{"compound": "a-InGaZnO4", "system": "O atom (bonded to 1 In, 1 Ga and 1 Zn; 2.73 Å from the defect) at interstitial H (charge -1; as H on metal; nearest metals Zn at 1.6 Å, In at 2.0 Å, Zn at 2.5 Å, Zn at 2.5 Å and Ga at 3.0 Å)", "method": "HSE06 on r²SCAN geometries", "remark": "such values missed their lab check; a learned potential made the glass; usually not the lowest form at this charge; the sign means little, as η is near 1", "¹⁷O NMR quadrupolar coupling parameter C_Q [MHz]": -4.75}